Calculated properties

Hf2ZrPbO8 in P-42m
functional: mBEEF
absorption edge at α = 10 μm⁻¹: 3.288 eV
R(589 nm): 17.23 %
optical constant n at 589 nm: 2.419
optical constant k at λ = 589 nm: 0.000
optical constant n at 193 nm: 2.583
optical constant k at λ = 193 nm: 0.846

AlGa₄P₂As₃ in Imm2
functional: DFT-PBEsol
absorption edge at α = 10 μm⁻¹: 2.131 eV
R(589 nm): 38.18 %
optical constant n at 589 nm: 4.185
optical constant n at 193 nm: 1.117
optical constant k at λ = 193 nm: 2.641

BSe in Fmm2
functional: DFT-HSE06
absorption edge at α = 10 μm⁻¹: 4.212 eV
R(589 nm): 20.20 %
optical constant n at 589 nm: 2.633
optical constant k at λ = 589 nm: 0.000
optical constant n at 193 nm: 4.311
optical constant k at λ = 193 nm: 2.244

CuLuBaTe₃ in Cmcm
functional: DFT-HSE06
absorption edge at α = 10 μm⁻¹: 3.000 eV
R(589 nm): 26.74 %
optical constant n at 589 nm: 3.139
optical constant k at λ = 589 nm: 0.094
optical constant n at 193 nm: 1.935
optical constant k at λ = 193 nm: 2.152